Calculated properties

At the DFT-r2SCAN level, diffusion of nitrogen in bulk copper (remark: this method missed its lab check) shows an energy of the substitutional N above the most stable state of N there of 0.80 eV and an energy of the interstitial N above the most stable state of N there of 0.00 eV.

According to RPBE, N diffusion along the fcc Ir Σ3[1-10](112) STGB (remark: the same calculation in r2SCAN missed its lab check) has an energy of the substitutional N above the most stable state of N there of 0.57 eV and an energy of the interstitial N above the most stable state of N there of 0.00 eV.